DFT results

1. bare rutile SnO2(110), ordered monolayer of the carboxylic acid C12H25NO2 (R-COOH → RCOO* + H*, R = 11-aminoundecyl, H* on a surface anion), Γ = 3.11 molecules nm⁻², 2/cell: BEEF-vdW on rev-vdW-DF2 geometries (remark: this kind of calculation missed its lab check; sensitive to the slab's thickness; such changes were mostly too negative) ΔΦ (vacuum level shift, no band bending) -2.40 eV
2. clean (10-10) facet of AlN, ordered monolayer of the sulfonic acid C10H5F17O3S (R-SO3H → RSO3* + H*, R = 1H,1H,2H,2H-perfluorodecyl, H* on a surface anion), Γ = 3.24 molecules nm⁻², 1/cell: optB88-vdW on rev-vdW-DF2 geometries (remark: this kind of calculation missed its lab check; such changes were mostly too negative) ΔΦ (vacuum level shift, no band bending) 0.05 eV
3. bare Ir(111), ordered monolayer of the alkyne C20H38 (R-C≡CH → RCC* + ½ H2, R = octadecyl), 5.24 molecules per nm², 1 per cell: optB88-vdW on rev-vdW-DF2 geometries (remark: this kind of calculation missed its lab check; such changes were mostly too negative; noisy by about 0.05 eV) change in work function after coating (Δφ) -2.57 eV
4. clean Ta(110), ordered monolayer of the alcohol C18H38O (R-OH → RO* + ½ H2, R = octadecyl), Γ = 4.35 molecules nm⁻², 1/cell: r²SCAN+rVV10 on rev-vdW-DF2 geometries (remark: this kind of calculation missed its lab check; such changes were mostly too negative) change in work function after coating (Δφ) -2.54 eV
5. (111) face of Ge with one Ge–H bond per top-layer atom, ordered monolayer of the alkyne C10H18 (Ge-H* + R-C≡CH → Ge-CH=CHR*, R = octyl), Γ = 4.81 molecules nm⁻², 2/cell: r²SCAN+rVV10 on rev-vdW-DF2 geometries (remark: this kind of calculation missed its lab check; such changes were mostly too negative) ΔΦ (vacuum level shift, no band bending) -1.09 eV
6. clean Ag(111), ordered monolayer of the phosphonic acid C11H26NO3P (R-PO(OH)2 → RPO3H* + ½ H2, R = 11-aminoundecyl), Γ = 4.63 molecules nm⁻², 1/cell: r²SCAN+rVV10 on rev-vdW-DF2 geometries (remark: this kind of calculation missed its lab check; such changes were mostly too negative) change in work function after coating (Δφ) -1.60 eV
7. bare Al(111), ordered monolayer of the phosphonic acid C4H11O3P (R-PO(OH)2 → RPO3* + H2, R = butyl), 3.63 molecules per nm², 1 per cell: rev-vdW-DF2 (remark: this kind of calculation missed its lab check; such changes were mostly too negative; a thicker slab binds a little more weakly) change in work function after coating (Δφ) -1.15 eV
8. clean (100) facet of TiN, ordered monolayer of the thiol C12H23F3S (R-SH → RS* + ½ H2, R = 12,12,12-trifluorododecyl), Γ = 4.48 molecules nm⁻², 2/cell: BEEF-vdW on rev-vdW-DF2 geometries (remark: this kind of calculation missed its lab check; such changes were mostly too negative) change in work function after coating (Δφ) 2.91 eV
9. clean (101) facet of anatase-phase TiO2, ordered monolayer of the carboxylic acid C12H25NO2 (R-COOH → RCOO* + H*, R = 11-aminoundecyl, H* on a surface anion), Γ = 3.45 molecules nm⁻², 2/cell: optB88-vdW on rev-vdW-DF2 geometries (remark: this kind of calculation missed its lab check; such changes were mostly too negative) ΔΦ (vacuum level shift, no band bending) -1.07 eV
10. clean (110) facet of NiAl, ordered monolayer of the thiol C11H24S (R-SH → RS* + ½ H2, R = undecyl), Γ = 3.46 molecules nm⁻², 2/cell: BEEF-vdW on rev-vdW-DF2 geometries (remark: this kind of calculation missed its lab check; such changes were mostly too negative) change in work function after coating (Δφ) -0.98 eV
11. bare Ru(0001), ordered monolayer of the phosphonic acid C6H6F9O3P (R-PO(OH)2 → RPO3H* + ½ H2, R = 1H,1H,2H,2H-perfluorohexyl), 2.27 molecules per nm², 1 per cell: r²SCAN+rVV10 on rev-vdW-DF2 geometries (remark: this kind of calculation missed its lab check; such changes were mostly too negative) change in work function after coating (Δφ) -1.74 eV
12. clean Pt(111), ordered monolayer of the carboxylic acid C13H26O2 (R-COOH → RCOO* + ½ H2, R = dodecyl), Γ = 5 molecules nm⁻², 1/cell: r²SCAN+rVV10 on rev-vdW-DF2 geometries (remark: this kind of calculation missed its lab check; such changes were mostly too negative) change in work function after coating (Δφ) -2.19 eV
13. bare WC(0001), ending in W, ordered monolayer of the phosphonic acid C8H19O3P (R-PO(OH)2 → RPO3H* + ½ H2, R = octyl), Γ = 4.55 molecules nm⁻², 1/cell: BEEF-vdW on rev-vdW-DF2 geometries (remark: this kind of calculation missed its lab check; such changes were mostly too negative) change in work function after coating (Δφ) -2.79 eV
14. bare (001) face of tetragonal W2N adopting the β-Mo2N structure, ordered monolayer of the carboxylic acid C9H18O2 (R-COOH → RCOO* + ½ H2, R = octyl), Γ = 5.46 molecules nm⁻², 1/cell: BEEF-vdW on rev-vdW-DF2 geometries (remark: this kind of calculation missed its lab check; such changes were mostly too negative) change in work function after coating (Δφ) -1.41 eV
15. bare tetragonal SrTiO3(001), TiO2-ended, ordered monolayer of the thiol C6H6S (R-SH → RS* + H*, R = phenyl, H* on a surface anion), Γ = 3.3 molecules nm⁻², 1/cell: BEEF-vdW on rev-vdW-DF2 geometries (remark: this kind of calculation missed its lab check; such changes were mostly too negative) ΔΦ (vacuum level shift, no band bending) 0.05 eV
16. bare hex-La2O3(0001), ordered monolayer of the carboxylic acid C5H10O2 (R-COOH → RCOO* + H*, R = butyl, H* on a surface anion), Γ = 4.99 molecules nm⁻², 2/cell: BEEF-vdW on rev-vdW-DF2 geometries (remark: this kind of calculation missed its lab check; such changes were mostly too negative; includes a rearrangement of the surface) ΔΦ (vacuum level shift, no band bending) -0.27 eV
17. Si(110), with one H on each top Si atom, ordered monolayer of the alkene C10H20 (Si-H* + R-CH=CH2 → Si-CH2CH2R*, R = octyl), 4.79 molecules per nm², 2 per cell: optB88-vdW on rev-vdW-DF2 geometries (remark: this kind of calculation missed its lab check; such changes were mostly too negative) ΔΦ (vacuum level shift, no band bending) -0.74 eV
18. clean Re(0001), ordered monolayer of the amine C10H6F17N (R-NH2 → RNH2*, R = 1H,1H,2H,2H-perfluorodecyl), Γ = 2.54 molecules nm⁻², 1/cell: BEEF-vdW on rev-vdW-DF2 geometries (remark: this kind of calculation missed its lab check; such changes were mostly too negative) change in work function after coating (Δφ) -1.23 eV